Computed values

formula, case, method, remark, "log10 of the reaction probability per collision from the gas (300 °C, if the layer doesn't block it)"
step CH3OH* → CH2OH* + H* on DMBD-precovered Ru(10-15) (1.2 DMBD/nm²), "1.69 nm² cell, dmbd: 2,3-dimethylbutadiene", harmonic transition-state theory on r2SCAN+rVV10//rev-vdW-DF2, the same calculation in rev-vdW-DF2 missed its lab check on clean surfaces' barriers; any barrier to entering the layer is left out, 0.0